First-principles data

* AlB2-type YB2: RPA@r2SCAN (remark: doubtful: it includes the strain energy of another functional's geometry) ΔEf -0.67 eV per atom
* Zn3Sn2SiP6 (C2, #5): r²SCAN ΔEf -0.30 eV per atom
* Zn4Sn3GeN8 (P1, #1): GGA-PBEsol ΔEf -0.11 eV per atom
* Hf3Se4Te2 (P3m1, #156): DFT-LDA ΔEf -1.19 eV per atom